Simulation summary

When ilmenite-type MnSnO3 (-1.5% (0001) biaxial strain) is calculated with rigid-ion Morse (force field), the elastic strain energy is 5.340 meV/atom and the average of the two in-plane principal stresses (tension taken as positive) is -4.841 GPa.

When ZnAl6SnN8 [Pm] (-4.5% uniaxial strain along [010], other dimensions held) is calculated with SevenNet-l3i5 (machine-learned potential), the elastic strain energy is 23.73 meV/atom and the uniaxial stress (+ tensile, − compressive) is -15.44 GPa.

When TaSnS2Se2 [P3m1, #156] (-1.6% (0001) biaxial strain) is calculated with PBE+D3(BJ) (remark: doubtful), the elastic strain energy is 5.827 meV/atom.

When Ag9CuIn2Sn4 [Cm, #8] (uniaxial strain ∥ [100]: +3%, transverse dimensions constant) is calculated with MACE-MPA-0 (machine-learned potential), the elastic strain energy is 3.617 meV/atom and the uniaxial stress (+ tensile, − compressive) is 1.793 GPa.

When LiFe6Ge4 [R-3m, #166] (-0.75% (0001) biaxial strain) is calculated with PET-OMat-S (machine-learned potential), the elastic strain energy is 1.341 meV/atom and the average of the two in-plane principal stresses (tension taken as positive) is -2.256 GPa.

We ran SevenNet-0 (machine-learned potential) on alpha-Ta2C [P-3m1] (+2% biaxial strain in the (0001) plane) and found that its elastic strain energy is 11.25 meV/atom and its average of the two in-plane principal stresses (tension taken as positive) is 6.330 GPa.

When WMo3S4Se4 [Cm] (+1.5% uniaxial strain along [001]) is calculated with MACE-MPA-0+D3(BJ) (machine-learned potential), the elastic strain energy is 1.921 meV/atom and the uniaxial stress (+ tensile, − compressive) is 2.078 GPa.

We ran optB88-vdW on Sn3S2Se4 [C2/m, #12] (+1.5% biaxial strain in (100), no Poisson relaxation) and found that its elastic strain energy is 3.482 meV/atom and its average of the two in-plane principal stresses (tension taken as positive) is 1.338 GPa.

We ran PBE+D3 on BiSbTe3 [P2/m] (+2% uniaxial strain along [010]) (remark: doubtful) and found that its elastic strain energy is 2.185 meV/atom.

When Hf2Al3C4 [P63/mmc] (+5.4% shear strain between [0001] and [1-100]) is calculated with MACE-MPA-0 (machine-learned potential), the elastic strain energy is 14.42 meV/atom and the τ is 7.232 GPa.

When V5B2Si [I4/mcm] (-2% biaxial strain in the (001) plane) is calculated with PET-OMat-S (machine-learned potential), the elastic strain energy is 14.44 meV/atom and the average of the two in-plane principal stresses (tension taken as positive) is -10.66 GPa.

When 3C-SiC (-1% (111) biaxial strain) is calculated with GFN1-xTB (tight binding), the elastic strain energy is 3.519 meV/atom and the average of the two in-plane principal stresses (tension taken as positive) is -5.090 GPa.

We ran PET-MAD-S 1.6 (machine-learned potential) on α-BiB3O6 (+2.25% (100) biaxial strain) (remark: doubtful: it relaxed to a cell whose proportions differ from the given one's by over 8%) and found that its elastic strain energy is 2.484 meV/atom and its average of the two in-plane principal stresses (tension taken as positive) is 1.543 GPa.

When Sc4GaAl3N8 [Pm] (+2% uniaxial strain along [100], other dimensions held) is calculated with PET-OMAD-S (machine-learned potential), the elastic strain energy is 5.368 meV/atom and the uniaxial stress (+ tensile, − compressive) is 8.491 GPa.

When SnS2 [I4/m, #87] (uniaxial strain ∥ [001]: +1.5%, transverse dimensions constant) is calculated with DFT-LDA, the elastic strain energy is 1.949 meV/atom and the uniaxial stress (+ tensile, − compressive) is 1.525 GPa.

When ordered Hf0.5Ti0.5S2 [I-4m2, #119] (+1.5% biaxial strain in (100), no Poisson relaxation) is calculated with r²SCAN, the elastic strain energy is 3.888 meV/atom and the average of the two in-plane principal stresses (tension taken as positive) is 2.037 GPa.